Task: estimate the PBE result for ordered Si0.5Ge0.5 (P3m1).
Answer: cell volume per atom 22.0 Å³/atom

Task: estimate the RPBE result for L12-ordered PdFe3 (at 3 GPa, started as Pm-3m).
Answer: density of states within about 0.2 eV of the Fermi energy 1.070 states/eV per atom, ⟨vF⟩ 2.870 10⁵ m/s, spin polarisation near the Fermi level -75.40 % and maximum spin magnetic moment on a single atom 2.715 μB

Task: estimate the PBEsol result for Mn2ReSi (Fm-3m) (remark: without LO-TO splitting).
Answer: highest Γ-point phonon frequency 325 1/cm

Task: estimate the r²SCAN result for Ni3CoGe2O8 (Pmc21).
Answer: calculated Eg sampled on the k-grid (possibly larger than the full-zone gap, set to 0 when less than 0.1 eV) 1.49 eV